Computed values

## O_i defect in amorphous In-Zn oxide, cation ratio In:Zn = 1:3, at a site where it rests at charge 0 as a peroxide ion, with O bonded to Zn at 1.94 Å, Zn at 2.09 Å, In at 2.42 Å, and O bonded to Zn at 2.01 Å, In at 2.16 Å, Zn at 2.50 Å, Fermi level at the conduction band minimum, against ½O2
HSE06 results
remark: a learned potential made the glass; not checked against measurements, and a related check on crystals missed; a single hole may be bound too weakly; one site in one model
formation energy (charge -1): 0.79 eV

## surface-bound PO on aluminum-terminated RuAl(100)
optB88-vdW//rev-vdW-DF2 results
remark: the same calculation in rev-vdW-DF2 missed its lab check
formation energy (against H2O(g), PH3(g) and H2(g)): -1.71 eV

## CHCCHC adsorbed on the Ru(0001) surface
optB88-vdW//rev-vdW-DF2 results
remark: the same calculation in rev-vdW-DF2 missed its lab check
formation energy (against CH4(g) and H2(g)): 3.87 eV

## substitutional nitrogen impurity (N_O) in an amorphous oxide of In and Zn in the atomic ratio 5:1, O site, original bond lengths 1.90 Å (Zn), 2.09 Å (In), 2.22 Å (In), Fermi energy at the CBM, relative to ½N2 and ½O2
DD-PBE0 results
remark: a learned potential made the glass; not checked against measurements, and a related check on crystals missed; one site in one model
formation energy (charge +1): 4.62 eV
formation energy (charge -1): 4.61 eV

## interstitial-type O defect near the boundary of a SiO2 layer on Si3N4, 1.9 Å into the amorphous SiO2 from interface 1, bonded to 2 Si at charge +2, bonded to 2 Si at charge -2, Fermi level at the VBM of amorphous Si3N4, against O2 molecules
r2SCAN results
remark: one site in one model; not checked against measurements
formation energy (charge -1): 1.74 eV

## OH* on CH2CHCH2-precovered Mo(110), 2.7 CH2CHCH2 nm⁻², slab cell with a surface area of 1.12 nm²
rev-vdW-DF2 results
remark: this method missed its lab check on clean surfaces
formation energy (against H2O(g) and H2(g)): -1.22 eV
change in adsorption energy from the clean surface (positive if weaker): 0.19 eV

## CoCl adsorbate on the Co/Si-terminated CoSi(100) slab with a pre-existing Si adlayer of 15.4 atoms nm⁻², slab cell with a surface area of 1.17 nm²
RPBE//rev-vdW-DF2 results
remark: the same calculation in rev-vdW-DF2 missed its lab check on clean surfaces
formation energy (against Co(s), HCl(g) and H2(g)): -0.95 eV
change in adsorption energy from the clean surface (positive if weaker): -0.37 eV

## interstitial O2 in low-density a-InGaZnO4 (5.53 g/cm³), at a void-edge site hosting molecular O2 (S = 1) at q = 0, neither O coordinated to a metal, EF = EC, O2 gas reference
HSE06 results
remark: a learned potential made the glass; not checked against measurements, and a related check on crystals missed; without dispersion; one site in one model
formation energy (charge 0): 0.62 eV
formation energy (charge -1): 0.11 eV